Computed values

## bulk NiF2 (P42/mnm), etch reaction NiF2(s) + 2 HI(g) → NiI2(g) + 2 HF(g)
RPBE//r2SCAN+rVV10 results
remark: only r2SCAN+rVV10 has a lab check's verdict
overall reaction energy, normalised to the number of atoms removed: -0.12 eV

## hydroxylated α-Al<sub>2</sub>O<sub>3</sub>(1-102) with 4.1 terminal and 4.1 bridging OH per nm², etch step *Al + *OH + HCl(g) + H2O(g) → *Al-Cl + H2O(g) + H2O(g) (HCl turning OH into H2O, with H2O as the proton's relay), computational cell spanning 1.22 nm² in the surface plane
rev-vdW-DF2//r2SCAN+rVV10 results
remark: not checked against measurements; a better way to the gas may need less; no saddle was found; the barrier from the intact adsorbed state is unknown; the path is probably at a poor site
overall energy barrier (largest increase from any state to a subsequent one, including desorption): 2.04 eV